Simulation summary

* WC-type CMo: r²SCAN, from the Fermi surface average plasma frequency ωp 4.23 eV
* AlAu3Pd4 [I4/mmm]: r²SCAN, from the Fermi surface average plasma frequency ωp 4.42 eV
* Y2Rh3In [P-3m1]: r²SCAN, from the Fermi surface average plasma frequency ωp 2.94 eV
* Ba5Br5Ge [C2/m]: r²SCAN, from the Fermi surface average plasma frequency ωp 1.93 eV
* MgNi2Y6 [Immm]: r²SCAN, from the Fermi surface average plasma frequency ωp 1.58 eV
* Hf3LiSe6 [P-31m]: r²SCAN+rVV10, from the Fermi surface average plasma frequency ωp 2.74 eV
* Hf3Sn [P6_3/mmc]: r²SCAN, from the Fermi surface average plasma frequency ωp 3.19 eV
* Ge2PtSr [Immm]: r²SCAN, from the Fermi surface average plasma frequency ωp 3.40 eV
* CuRh2Se4 [Fd-3m]: r²SCAN, from the Fermi surface average plasma frequency ωp 1.91 eV
* Si4Sr3 [Immm]: r²SCAN, from the Fermi surface average plasma frequency ωp 3.07 eV
* Pd4Si [Cmmm]: r²SCAN, from the Fermi surface average plasma frequency ωp 5.38 eV
* Ca8N5 [C2/m]: r²SCAN, from the Fermi surface average plasma frequency ωp 1.21 eV
* Mg2SnZr [P4/nmm]: r²SCAN+rVV10, from the Fermi surface average plasma frequency ωp 4.04 eV
* GaPtY [Pnma]: r²SCAN, from the Fermi surface average plasma frequency ωp 4.00 eV
* GaMg2Pt2 [Immm]: r²SCAN, from the Fermi surface average plasma frequency ωp 6.74 eV
* L12 Ni3Ge [Pm-3m]: PBEsol, from the Fermi surface average plasma frequency ωp 1.78 eV
* Ta2V3Si [P63/mmc]: r²SCAN, from the Fermi surface average plasma frequency ωp 3.45 eV
* InMg2Pd [F-43m]: r²SCAN, from the Fermi surface average plasma frequency ωp 6.95 eV
* 2H AlCu3 martensite: r²SCAN, from the Fermi surface average plasma frequency ωp 8.05 eV
* HSeZr [Cm]: r²SCAN+rVV10, from the Fermi surface average plasma frequency ωp 0.86 eV
* NaSe4Sn3 [I4/mmm]: r²SCAN+rVV10, from the Fermi surface average plasma frequency ωp 3.20 eV
* Ga7GeNa2 [P-4m2]: r²SCAN, from the Fermi surface average plasma frequency ωp 4.98 eV
* orthorhombic LaO3Ti: r²SCAN+rVV10, from the Fermi surface average plasma frequency ωp 0.55 eV
* RuTa4 [I4/m]: r²SCAN, from the Fermi surface average plasma frequency ωp 5.13 eV